According to DFT (r2SCAN), monoclinic BaCa₃Sb₄Sn₂ in C2 (external pressure of 4 GPa) has a longest Ca–neighbour distance in the first coordination sphere of 3.439 Å and a relative volume variation of -7.736 %.

According to DFT (r2SCAN), orthorhombic dicalcium cuprate in Immm (external pressure of 15 GPa) has a longest Ca–neighbour distance in the first coordination sphere of 2.407 Å and a relative volume variation of -9.637 %.

According to hybrid DFT (HSE06), monoclinic Ca₄O₅S₃Sn₂ in Pm (+0.5% biaxial strain parallel to (001)) has a longest Ca–neighbour distance in the first coordination sphere of 2.796 Å and an out-of-plane strain normal to (001) of -0.370 %.

At the DFT (r2SCAN) level, monoclinic Al₄CaPd₂Si₂Sr in C2 (+1.2% biaxial strain parallel to (100)) shows a longest Ca–neighbour distance in the first coordination sphere of 3.617 Å and an out-of-plane strain normal to (100) of -1.095 %.

At the DFT (r2SCAN) level, orthorhombic CaGe₄Mg₂SrZn₂ in C222 (+1% uniaxial strain parallel to [001]) shows a longest Ca–neighbour distance in the first coordination sphere of 3.528 Å and an average Poisson strain of -0.273 %.

According to DFT (r2SCAN), orthorhombic BaCaO₆Ti₂ in Amm2 has a longest Ca–neighbour distance in the first coordination sphere of 2.868 Å.

At the DFT (r2SCAN) level, CaRu2S5O in Cm (-1% uniaxial strain along [100]) shows a longest Ca–neighbour distance in the first coordination sphere of 2.222 Å and an average Poisson strain of 0.345 %.

At the DFT (r2SCAN) level, orthorhombic Ag₂Ca in Imma (+1% biaxial strain parallel to (001)) shows a longest Ca–neighbour distance in the first coordination sphere of 4.042 Å and an out-of-plane strain normal to (001) of -1.058 %.

According to DFT (r2SCAN), orthorhombic ordered Ba₀.₅Ca₀.₅Pb₂ in Pnma (+1.5% biaxial strain parallel to (010)) has a longest Ca–neighbour distance in the first coordination sphere of 3.863 Å and an out-of-plane strain normal to (010) of -1.100 %.

According to hybrid DFT (HSE06), orthorhombic CaN₆ in Fddd (-3.6% biaxial strain parallel to (100)) has a longest Ca–neighbour distance in the first coordination sphere of 2.614 Å and an out-of-plane strain normal to (100) of 2.758 %.

At the DFT (r2SCAN) level, triclinic CaMgMo₂N₆ in P1 (-1% biaxial strain parallel to (010)) shows a longest Ca–neighbour distance in the first coordination sphere of 2.657 Å and an out-of-plane strain normal to (010) of 0.858 %.

At the DFT (r2SCAN) level, CaPb2Te3 in Immm (+1% uniaxial strain along [010]) shows a longest Ca–neighbour distance in the first coordination sphere of 3.279 Å and an average Poisson strain of -0.083 %.

According to DFT (r2SCAN), monoclinic Ca₂GaPt₂Sn₃ in Cm (external pressure of 1 GPa) has a longest Ca–neighbour distance in the first coordination sphere of 3.833 Å and a relative volume variation of -1.444 %.

At the DFT (r2SCAN) level, orthorhombic CaCuO₂ in Cmmm (external pressure of 8 GPa) shows a longest Ca–neighbour distance in the first coordination sphere of 2.474 Å and a relative volume variation of -5.623 %.

According to DFT (r2SCAN), orthorhombic Ca₂Ga₂O₅ in Ima2 (-1% biaxial strain parallel to (001)) has a longest Ca–neighbour distance in the first coordination sphere of 2.565 Å and an out-of-plane strain normal to (001) of 0.742 %.

According to DFT-PBEsol, monoclinic As₄BaCaMn₄ in Pm (-1% biaxial strain parallel to (001)) has a longest Ca–neighbour distance in the first coordination sphere of 3.205 Å and an out-of-plane strain normal to (001) of 0.637 %.